Calculated properties

monoclinic hafnium dioxide, complex of Si incorporated on the Hf sublattice and Si incorporated on the Hf sublattice (Si_Hf–Si_Hf), charge -1, spin 1/2, about C1 symmetry, nucleus: Hf with 7 O at 2.04 to 2.23 Å, 3.46 Å from the atom with the most spin / HSE06 (remark: this charge is never the stable one; the isotropic part lacks core polarization) / ¹⁷⁷Hf principal hyperfine coupling constant (smallest in magnitude) 10.6 MHz / ¹⁷⁷Hf HFC principal value Aii (second largest in magnitude) 10.8 MHz / ¹⁷⁷Hf A-tensor eigenvalue of largest magnitude 13.3 MHz